{"formula": "Cs2CuRhF6", "sg": "Fm-3m", "xc": "LAK", "median energy of optical transitions [eV]": 1.283}
{"formula": "Sn₂Ir₂Mg", "sg": "P3̄m1", "xc": "GGA-PBEsol", "formation energy per atom [eV atom⁻¹]": -0.31}
{"formula": "InTlPd₄Hf₄Sb₂", "sg": "I4̄", "xc": "PET-OMat-S+D3(BJ) (machine-learned potential)", "C44 [GPa]": 65.97, "Poisson's ratio (Hill)": 0.305, "longitudinal sound velocity v_l (polycrystalline) [km s⁻¹]": 4.303, "shear sound speed (polycrystalline) [km s⁻¹]": 2.278, "elastic Debye temperature θ_D [K]": 275.3}
{"formula": "MoGe", "sg": "Pnma", "xc": "AM05", "remark": "doubtful: it includes the strain energy of another functional's geometry", "formation energy per atom [eV atom⁻¹]": -0.09}
{"formula": "Ag₃Te₆BrCl₂", "sg": "P1", "case": "at 3 gigapascals", "xc": "r²SCAN", "calculated energy gap [eV]": 0.00}
{"formula": "Ag₂B", "sg": "P6₃/mmc", "xc": "r2SCAN-L", "V/N [A^3/atom]": 14.5}
{"formula": "2H-YCuO2", "sg": "P63/mmc", "case": "-1.5% biaxial strain in the (0001) plane", "xc": "GW (G₀W₀@r2SCAN)", "strong-absorption edge at α = 10 × 10⁴ cm⁻¹ [eV]": 3.801, "reflectance (589 nm) [%]": 13.68, "optical constant n at 589 nm": 2.174, "589 nm extinction coefficient": 0.000, "optical constant n at 193 nm": 1.831, "193 nm extinction coefficient": 0.387}
{"formula": "W₃HfO₈", "sg": "C222", "xc": "r²SCAN", "D(E) averaged from about 0.4 eV below to about 0.4 eV above E_F [states/eV per atom]": 0.295}
{"formula": "SnFe₃U₂", "sg": "P6₃/mmc", "xc": "r²SCAN", "remark": "doubtful", "net magnetization [μB/atom]": 0.31}
{"formula": "AgPt₅", "sg": "P4/mmm", "xc": "HLE17", "D(E) averaged from about 0.2 eV below to about 0.2 eV above E_F [states/eV per atom]": 1.423}
{"formula": "CaAgAsS4", "sg": "C2", "xc": "GGA-PBEsol", "formation energy per atom [eV atom⁻¹]": -0.60}
{"formula": "InScY₆N₈", "sg": "P2/m", "case": "uniaxial strain ε = +0.8% along [100]", "xc": "r²SCAN", "electron effective mass [m0]": 0.28}